DFT results

Compound; Space group; Case; Method; Result
delafossite CuRhO2; R-3m; temperature: 300; r²SCAN; "relative weight of four-phonon processes in the scattering of heat-conducting phonons at 300 K (r2SCAN Boltzmann transport) 19 %; phonon mean free path at which the normalized cumulative κ_L reaches 0.5 (BTE with r2SCAN, T = 300 K) 114.5 nm; r2SCAN isotope effect P = (κ_pure − κ_nat)/κ_nat on the lattice thermal conductivity at 300 K 3.3 %"
Ba2As3P4Br; P2_1/m; temperature: 300; r²SCAN+rVV10; "relative weight of four-phonon processes in the scattering of heat-conducting phonons at 300 K (r2SCAN Boltzmann transport) 19 %; phonon mean free path at which the normalized cumulative κ_L reaches 0.5 (BTE with r2SCAN, T = 300 K) 9.2 nm"
LaThN2Br; P3m1; temperature: 300; r²SCAN+rVV10; "relative weight of four-phonon processes in the scattering of heat-conducting phonons at 300 K (r2SCAN Boltzmann transport) 10 %; phonon mean free path at which the normalized cumulative κ_L reaches 0.5 (BTE with r2SCAN, T = 300 K) 45.6 nm"
iridarsenite (iridium diarsenide); -; temperature: 300; r²SCAN; "relative weight of four-phonon processes in the scattering of heat-conducting phonons at 300 K (r2SCAN Boltzmann transport) 2 %; phonon mean free path at which the normalized cumulative κ_L reaches 0.5 (BTE with r2SCAN, T = 300 K) 132.1 nm"
CaZnAsF; P4/nmm; temperature: 300; r²SCAN+rVV10; "relative weight of four-phonon processes in the scattering of heat-conducting phonons at 300 K (r2SCAN Boltzmann transport) 9 %; phonon mean free path at which the normalized cumulative κ_L reaches 0.5 (BTE with r2SCAN, T = 300 K) 14.5 nm"
tetragonal lead(II) tellurite; -; temperature: 300; r²SCAN; "relative weight of four-phonon processes in the scattering of heat-conducting phonons at 300 K (r2SCAN Boltzmann transport) 23 %; phonon mean free path at which the normalized cumulative κ_L reaches 0.5 (BTE with r2SCAN, T = 300 K) 6.6 nm"
RhPS; P213; temperature: 300; r²SCAN; "relative weight of four-phonon processes in the scattering of heat-conducting phonons at 300 K (r2SCAN Boltzmann transport) 2 %; phonon mean free path at which the normalized cumulative κ_L reaches 0.5 (BTE with r2SCAN, T = 300 K) 197.6 nm"
BaI2; Fm-3m; temperature: 300; r²SCAN+rVV10; "relative weight of four-phonon processes in the scattering of heat-conducting phonons at 300 K (r2SCAN Boltzmann transport) 12 %; phonon mean free path at which the normalized cumulative κ_L reaches 0.5 (BTE with r2SCAN, T = 300 K) 9.7 nm"
magnesium chromate(VI); Cmcm; temperature: 300; r²SCAN; "relative weight of four-phonon processes in the scattering of heat-conducting phonons at 300 K (r2SCAN Boltzmann transport) 9 %; phonon mean free path at which the normalized cumulative κ_L reaches 0.5 (BTE with r2SCAN, T = 300 K) 23.0 nm"
TlBaI3; Pnma; temperature: 300; r²SCAN+rVV10; "relative weight of four-phonon processes in the scattering of heat-conducting phonons at 300 K (r2SCAN Boltzmann transport) 17 %; phonon mean free path at which the normalized cumulative κ_L reaches 0.5 (BTE with r2SCAN, T = 300 K) 4.8 nm"
Tl2HfSe3; P2_1/m; temperature: 300; r²SCAN+rVV10; "relative weight of four-phonon processes in the scattering of heat-conducting phonons at 300 K (r2SCAN Boltzmann transport) 12 %; phonon mean free path at which the normalized cumulative κ_L reaches 0.5 (BTE with r2SCAN, T = 300 K) 10.1 nm"
YNb3S6; R32; temperature: 300; r²SCAN; "relative weight of four-phonon processes in the scattering of heat-conducting phonons at 300 K (r2SCAN Boltzmann transport) 4 %; phonon mean free path at which the normalized cumulative κ_L reaches 0.5 (BTE with r2SCAN, T = 300 K) 74.2 nm"